Simulation summary

formula & symmetry & theory & CBM effective mass [m_e] \\
\hline
Li4ScNbN4 & P2/m & DFT (r2SCAN) & 0.61 \\